According to HSE06 with spin-orbit coupling, RbPSe₃ in P3₁21, no. 152 has a fraction of the CBM spin texture along a single axis (HSE06) of 100 %, a CB-edge spin splitting Δ_c from HSE06 of 0.000 meV, a HSE06 band gap including spin-orbit coupling of 1.90 eV, a proportion of spin along one axis at the top of the valence band (HSE06 functional) of 100 %, a VBM spin splitting (HSE06) of 16 meV and a HSE06 k-linear spin-splitting coefficient at the VBM of 0.06 eV Å.
At the HSE06 with spin-orbit coupling level, Ga₃AsTe₂Se in Cm, no. 8 shows a fraction of the CBM spin texture along a single axis (HSE06) of 54 %, a CB-edge spin splitting Δ_c from HSE06 of 17 meV, a HSE06 band gap including spin-orbit coupling of 1.16 eV, a proportion of spin along one axis at the top of the valence band (HSE06 functional) of 93 %, a VBM spin splitting (HSE06) of 4 meV and a HSE06 k-linear spin-splitting coefficient at the VBM of 0.40 eV Å.